First-principles data

| Formula | Symmetry | System | Theory | Result |
|---|---|---|---|---|
| kesterite silver zinc tin sulfide | - | temperature: 300 | r2SCAN+rVV10 | maximum directional lattice thermal conductivity at 300 K from the Boltzmann transport equation with r2SCAN 0.73 W/m-K; r2SCAN-BTE orientationally averaged lattice thermal conductivity at 300 K in the isotopically pure limit 0.71 W/m-K; relative weight of four-phonon processes in the scattering of heat-conducting phonons at 300 K from r2SCAN with van der Waals interactions 40 %; phonon mean free path at which the normalized cumulative κ_L reaches 0.5 (BTE with r2SCAN, T = 300 K) 4.9 nm; aa component of the lattice thermal conductivity tensor at 300 K (BTE with r2SCAN force constants) 0.73 W/m-K; b-axis lattice thermal conductivity at 300 K from the Boltzmann transport equation with r2SCAN 0.73 W/m-K |
| SrBeSi | P63/mmc | (10-12) surface | DFT (r2SCAN) | E_surf 0.98 J m-2 |
| CoNi₅Si₂ (110) | #123 | - | DFT (r2SCAN) | work function 4.60 eV |
| PtBe5 | F-43m | - | DFT (r2SCAN) | ΔE_f -0.48 eV/atom |